Simulation summary

Crystal  Space group  Theory  Rigidity modulus [GPa]  Young's modulus [GPa]
tantalum tungsten selenide (TaW7Se16)  P-6m2, no. 187  r2SCAN+rVV10  38  91
gallium aluminum nitride (GaAl3N4)  Cm, no. 8  r2SCAN  127  317
YSn2 intermetallic  Cmcm, no. 63  r2SCAN  41  100
Bi24CrSb7Te48  Cm, no. 8  r2SCAN+rVV10  7  20
IrSbSe4  C2/m, no. 12  r2SCAN+rVV10  11  30
NbNiAl intermetallic  Amm2, no. 38  r2SCAN  106  264
yttrium nickel silicide (YNi2Si2)  I4/mmm, no. 139  r2SCAN  79  200
CrAu4 intermetallic  I4/m, no. 87  r2SCAN  38  104
Ca3MgSn3 intermetallic  C2/m, no. 12  r2SCAN+rVV10  28  69
Tl3VSe4  I-43m  r2SCAN  8  21
ZrPd4Au4 intermetallic  I4/mmm, no. 139  r2SCAN  54  147
Zr3AsTe3  P63/m, no. 176  r2SCAN+rVV10  34  83
Sc5Sb3  Pnma  r2SCAN+rVV10  46  116
Ag2GeTeS2  Cc, no. 9  r2SCAN  15  38
Mn4Fe2Ga3 intermetallic  C2/m, no. 12  r2SCAN  57  146
scandium hafnium silicide (Sc3HfSi8)  Pmm2, no. 25  r2SCAN  82  194
CaGa2B2O7  Cmcm  r2SCAN  37  98
Hf4CO  P21/c, no. 14  PBEsol  106  265
zirconium telluride (Zr2Te3)  R-3, no. 148  r2SCAN  36  89
ruthenium boride (Ru7B3)  P63mc, no. 186  r2SCAN  117  312
TaW7 intermetallic  Im-3m, no. 229  r2SCAN  144  375
CaRh intermetallic  Pm-3m, no. 221  r2SCAN  33  86
Ca3Co2Sn7  Cmmm  r2SCAN  19  52
rhodium indium antimonide (RhInSb)  F-43m, no. 216  r2SCAN  29  80